Calculated properties

amorphous InGaZnO4, O atom (neighbours Ga at 1.88 Å (which has 4 O), Ga at 1.95 Å (5 O), Zn at 2.03 Å (4 O), In at 2.14 Å (5 O)), defect-free, quenched sample 8, 1 eV broadening, energy scale calibrated to ZnO's measured peak by r²SCAN with a full core hole (remark: not checked against measurements; a learned potential made the glass) => X-ray absorption cross-section σ at O K-edge peak 1 of 2 1.33 Mb, oxygen K-edge photoabsorption cross section at peak 2 of 2 0.47 Mb